First-principles data

| compound | symmetry | case | theory | remark | isotropic hf interaction constant a of ⁶⁹Ga [MHz] | ⁶⁹Ga anisotropic hyperfine parameter b (A∥ = a + 2b) [MHz] |
|---|---|---|---|---|---|---|
| wurtzite GaN | P63mc | Sc on Ga's site next to a vacancy of Ga, charge -1, spin 1, about Cs symmetry, nucleus: Ga with 4 N at 1.92 to 1.95 Å, 1.92 Å from the atom with the most spin, mean of 2 alike | r²SCAN on HSE06 geometries | the isotropic part lacks core polarization; in a test radical the isotropic part was over 25% off the all-electron value | -52.2 | 0.54 |
| beta-Ga2O3 | - | tin-lithium pair (SnGa–LiGa), charge +1, spin 1, on the Ga site with 4 O at a mean 1.84 Å and the Ga site with 6 O at a mean 2.00 Å, about Cs symmetry, nucleus: Ga with 4 O at 1.82 to 1.86 Å, 3.31 Å from the atom with the most spin, mean of 2 alike | r²SCAN on HSE06 geometries | the isotropic part lacks core polarization; in a test radical the isotropic part was over 25% off the all-electron value | -9.76 | 0.32 |
| zinc-blende GaP | F-43m | Hg on Ga's site, charge 0, spin 1/2, about Cs symmetry, nucleus: Ga with 4 P at 2.34 to 2.37 Å, 2.34 Å from the atom with the most spin, mean of 2 alike | DD-PBE0 on HSE06 geometries | probably depends on the cell's size; sensitive to the k-mesh; the isotropic part lacks core polarization | -28.8 | 2.08 |
| cubic GaAs | - | oxygen-beryllium pair (OAs–BeGa), charge -1, spin 1/2, about Cs symmetry, nucleus: Ga with 3 As at 2.46 Å, with the most spin | DFT-HSE06 | this charge is never the stable one; the isotropic part lacks core polarization | 1840 | 78.8 |